r²SCAN gives an O atom (bonded to 3 In and 1 Zn at 2.01 to 2.23 Å) in low-density a-InGaZnO4 (ρ = 5.24 g/cm³) (defect-free quenched configuration #4) (remark: such values missed their lab check; a learned potential made the glass) a nuclear quadrupole coupling constant C_Q of ¹⁷O of 3.12 MHz and an EFG asymmetry parameter η of 0.18.